Calculated properties

According to GGA-PBEsol, V substituting for W in NbWCo4 (space group F-43m) (1 in 4) has an a-axis lattice constant of 6.589 Å, a mean distance between the dopant and its 16 nearest neighbours of 2.752 Å and a relative change in volume per atom of -0.527 %.